DFT results

## BaCaPb4 [Pnma], +1.5% biaxial strain in the (010) plane
PBEsol results
average DOS within approximately ±0.4 eV of the Fermi level: 0.532 states/eV per atom
strain energy: 3.172 meV atom⁻¹
average of the two in-plane principal stresses (tension taken as positive): 0.934 GPa

## Ge2S2SeTe [#6]
r2SCAN+D3(BJ) results
shortest Ge nearest-neighbour distance: 2.358 Å
maximum first-shell bond length around germanium: 2.875 Å

## PbHg2Zn3Se6 [#25]
r²SCAN results
hole effective mass (harmonic mean over directions): 0.913 m₀
median optical excitation energy: 4.307 eV

## PbN3Br [#11], same cell size and shape as PbN3Cl
r²SCAN results
median optical excitation energy: 5.628 eV